ordered Ge₀.₁₂₅Si₀.₈₇₅C (space group No. 156)
functional: GFN1-xTB (tight binding)
conduction-band effective mass: 0.55 m₀

Mg₂AsBr (space group No. 160)
functional: r²SCAN
conduction-band effective mass: 0.19 m₀

In7AlP7As (space group Pm), +0.5% biaxial strain in the (001) plane
functional: GGA-PBEsol
conduction-band effective mass: 0.05 m₀

CHf₃O₈ (space group No. 160)
functional: GGA-PBEsol
conduction-band effective mass: 0.85 m₀

CaCd3Zn2S6 (space group P3m1)
functional: LDA
conduction-band effective mass: 0.16 m₀

ordered Mg₀.₅Cd₀.₅SnO₃ (space group No. 31), biaxial ε_∥ = +1.5%, (001) plane
functional: GGA-PBEsol
conduction-band effective mass: 0.20 m₀

Zr₂Sn₃S₅Se₅ (space group No. 156)
functional: LDA
conduction-band effective mass: 0.57 m₀

Al2CS (space group R3m), -3.6% biaxial strain in the (0001) plane
functional: GGA-PBE
conduction-band effective mass: 0.32 m₀

cotunnite-type stannous chloride (space group No. 62), biaxial ε_∥ = +4.5%, (100) plane
functional: vdW-DF
remark: doubtful
conduction-band effective mass: 0.98 m₀

HgZn₂S₃ (space group No. 156), biaxial ε_∥ = -0.5%, (0001) plane
functional: GGA-PBEsol
conduction-band effective mass: 0.09 m₀

PbZnSSe (space group No. 156)
functional: r²SCAN
conduction-band effective mass: 0.40 m₀

Ba2TeSeO6 (space group Pm)
functional: GGA-PBEsol
conduction-band effective mass: 1.38 m₀

Sc₂InN₃ (space group No. 164), uniaxial [0001] strain of +1%
functional: r2SCAN+D3(BJ)
conduction-band effective mass: 0.54 m₀

Ga₄N₃Cl₃, freestanding sheet
functional: GGA-PBE
conduction-band effective mass: 0.32 m₀

Tl4HfSnF12 (space group P-3m1)
functional: LDA
conduction-band effective mass: 0.69 m₀

PdZnP₄ (space group No. 7), uniaxial [001] strain of -2%
functional: GGA-PBE
conduction-band effective mass: 0.29 m₀

cubic SrF2 (space group Fm-3m), +1.5% biaxial strain in the (001) plane
functional: PBE+D3(BJ)
conduction-band effective mass: 0.52 m₀

GaAl2BN4 (space group Ama2)
functional: GGA-PBE
conduction-band effective mass: 0.51 m₀

Sn₂SbVO₆ (space group No. 38), in the Sn₂SbNbO₆ lattice
functional: r2SCAN+rVV10
remark: doubtful
conduction-band effective mass: 0.47 m₀

ordered Mg₀.₅Zn₀.₅SiAs₂ (space group No. 82), uniaxial [110] strain of -1.2%
functional: PW91
remark: doubtful
conduction-band effective mass: 0.11 m₀

ordered W₀.₇₅Mo₀.₂₅O₃ (space group No. 75)
functional: RPBE
conduction-band effective mass: 0.23 m₀

ordered LiTa₀.₅Nb₀.₅O₃ (space group No. 148), applied [11-20]–[1-100] shear of +3%
functional: GGA-PBE
remark: doubtful
conduction-band effective mass: 0.62 m₀

Mg₂ZnCl₆ (space group No. 12)
functional: PBE+D3(BJ)
conduction-band effective mass: 0.52 m₀

ordered Ge₀.₁Si₀.₉ (space group No. 8), under 6 GPa
functional: LDA
remark: doubtful
conduction-band effective mass: 0.25 m₀